DFT results

CsLiNpTe3 in Cmcm | r2SCAN+rVV10 | distance to the convex hull 20 meV atom⁻¹
SrRhIrSn2 in P4/nmm | r²SCAN | V_zz at the Rh nucleus 2.10 ×10²¹ V/m²
ordered Ba0.8Sr0.2Te in R-3m | HSE06 with spin–orbit coupling | thermopower of the undoped material at 900 K assuming DOS-proportional scattering -325 μV K⁻¹
Cs2KAu3As2 in R-3m | r2SCAN+rVV10 | V_zz at the Au nucleus -50.7 ×10²¹ V/m² | Au quadrupolar asymmetry parameter η_Q 0.17 | magnitude of the Au quadrupole coupling constant 670 MHz | highest pure quadrupole resonance frequency of gold 337 MHz
berthierite (FeSb2S4) | r²SCAN | one-dimensional r.m.s. amplitude of vibration of iron atoms at 298 K 0.114 Å | one-dimensional r.m.s. amplitude of vibration of antimony atoms at 298 K 0.109 Å | one-dimensional r.m.s. amplitude of vibration of sulfur atoms at 298 K 0.109 Å
BaPdAuBi2 in P2_1/m | r2SCAN+rVV10 | V_zz at the Au nucleus -6.58 ×10²¹ V/m² | Au quadrupolar asymmetry parameter η_Q 0.27 | magnitude of the Au quadrupole coupling constant 87.0 MHz | highest pure quadrupole resonance frequency of gold 44.0 MHz
Cs2TlTa6Cl18 in R-3 | r2SCAN+rVV10 | distance to the convex hull 0.0 meV atom⁻¹ | cohesive energy 4.58 eV per atom | volumetric mass density 5.21 g/cm³ | formation enthalpy with spin-orbit coupling -1.695 eV per atom
ZnSc2GeO6 in R3 | r²SCAN | root mean square atomic displacement (Zn, ∥ c, 298 K) 0.108 Å | r.m.s. amplitude of thermal vibration of Zn transverse to the c-axis at T = 298 K 0.076 Å | root mean square atomic displacement (Sc, ∥ c, 298 K) 0.070 Å | r.m.s. amplitude of thermal vibration of Sc transverse to the c-axis at T = 298 K 0.066 Å | root mean square atomic displacement (Ge, ∥ c, 298 K) 0.063 Å | r.m.s. amplitude of thermal vibration of Ge transverse to the c-axis at T = 298 K 0.060 Å
PtRh2Te6 in P-31m | r2SCAN+rVV10 | V_zz at the Pt nucleus 6.56 ×10²¹ V/m² | Pt quadrupolar asymmetry parameter η_Q 0.00
Fe6GaGe in P4/mmm | r2SCAN with spin–orbit coupling | MCA constant -1.06 MJ/m³ | magnetocrystalline energy -0.11 meV per magnetic atom
LaSe2 in P2_1/c, F on the Se site, 4e Wyckoff site, (x, y, z) = (0.5, 0.68, 0.38) | HSE06 | (+1/−1) charge transition level above the VBM 0.21 eV | (+1/−1) charge transition level below the CBM 0.47 eV
Cd3BeS4 in I-42m | r²SCAN | average linear thermal expansion coefficient at 300 K 6.2 10⁻⁶/K | linear thermal expansivity α averaged over the range 300–1000 K 7.2 10⁻⁶/K | fully quasi-harmonic thermal expansion coefficient at 300 K 6.3 10⁻⁶/K | mean Gruneisen coefficient γ(300 K) 0.75 | isochoric temperature derivative of pressure at 300 K 1.2 MPa/K | relative volume increase due to zero-point motion 0.58 % of volume
film of Cr3Zr on a-SiO2 | r²SCAN (remark: a learned potential made the glass) | work of adhesion W_ad for rigid separation 2.173 J m-2
Sr2MnZrS5 in Cmc2_1 | r²SCAN | Sr rms displacement from equilibrium along a, ⟨u_a²⟩^(1/2), at 298 K 0.090 Å | b-axis RMS displacement of Sr at 298 K 0.113 Å | root mean square atomic displacement (Sr, ∥ c, 298 K) 0.132 Å | Mn rms displacement from equilibrium along a, ⟨u_a²⟩^(1/2), at 298 K 0.105 Å | b-axis RMS displacement of Mn at 298 K 0.131 Å | root mean square atomic displacement (Mn, ∥ c, 298 K) 0.110 Å
SrZn2O3 in Immm, Co on the Zn site, in the growth limit that most favours this defect | r2SCAN with HSE06 band edges (remark: further charges may be stable) | defect formation energy at mid-gap 0.10 eV
stibioclaudetite (SbAsO3) in P21/c, Sn on Sb's site, in the growth that favours it most | r2SCAN+rVV10 with HSE06 band edges | defect formation energy at the valence band maximum (q = +1) 0.71 eV
Co4B6O13 in I-43m, T/K = 300 | r2SCAN+U | median group velocity of heat-carrying phonons 4.4 km s⁻¹
Sr6IrSb2 in P-62m, Ir-193 Moessbauer spectrometry | r2SCAN+rVV10 | nuclear quadrupole splitting of Ir -0.13 mm/s | V_zz at the Ir nucleus -0.84 ×10²¹ V/m² | Ir quadrupolar asymmetry parameter η_Q 0.00
Nd3Au3Bi4 in I-43d, T/K = 300 | r2SCAN+rVV10 | frequency at 50% cumulative lattice thermal conductivity 22 cm⁻¹
Cr2NiRu in I4/mmm | r2SCAN with spin–orbit coupling | m_L(Cr) with spins along the c direction -0.010 μ_B | orbital moment of Cr for a-axis magnetisation -0.009 μ_B
Ba2GaGe in P2_1/m | r²SCAN | magnitude of the Ge quadrupole coupling constant 28.0 MHz | highest pure quadrupole resonance frequency of germanium 4.47 MHz
Ta2Ni3Si Laves phase | r²SCAN | spin-wave stiffness constant D 821 meV Å² | exchange stiffness constant 12 pJ/m
Mg2FeIrGe2 in Ibam, Ir-193 Moessbauer spectrometry | r²SCAN | nuclear quadrupole splitting of Ir 0.93 mm/s | V_zz at the Ir nucleus 5.99 ×10²¹ V/m² | Ir quadrupolar asymmetry parameter η_Q 0.25
tetragonal MgSiAs2(001)/cubic CuBr(100) heterojunction, coincidence cell 2 | r2SCAN+rVV10 with dielectric-dependent hybrid r2SCAN band edges (remark: not checked against measurements) | VBM of the film relative to the substrate -0.15 eV
ordered WSe0.5S1.5 in P-6m2, electron transport | HSE06 with spin–orbit coupling | highest power factor normalised by the relaxation time at 300 K 15 ×10¹⁰ W/(m K² s) | highest power factor normalised by the relaxation time at 600 K 43 ×10¹⁰ W/(m K² s) | highest power factor normalised by the relaxation time at 900 K 72 ×10¹⁰ W/(m K² s)
P2S7 in P-1 | r2SCAN with spin–orbit coupling | undoped Seebeck coefficient at 900 K -274 μV K⁻¹
Pd3Au in Pmmn, Au-197 Moessbauer spectrometry | r²SCAN | nuclear quadrupole splitting of Au -0.12 mm/s | V_zz at the Au nucleus -1.01 ×10²¹ V/m² | Au quadrupolar asymmetry parameter η_Q 0.96
NiPt3 in P4/mmm | PBEsol | minority-spin electron-phonon coupling constant λ 0.34 | λ_tr (minority spin) 0.37
BaHgPa2O7 in I-4m2 | r²SCAN | magnitude of the Hg quadrupole coupling constant 317 MHz | highest pure quadrupole resonance frequency of mercury 158 MHz | V_zz at the Pa nucleus -3.53 ×10²¹ V/m² | Pa quadrupolar asymmetry parameter η_Q 0.12
AgNb3O8 in Ibam, O self-interstitial | r2SCAN with HSE06 band edges (remark: further charges may be stable) | (0/−2) charge transition level below the CBM 1.23 eV
Ta4NbRh in Cmmm | r²SCAN | hyperbolic bandwidth 0.00 eV
C12H6KN4O2S in P2_1/m | r2SCAN+rVV10 | ΔE_f -0.16 eV per atom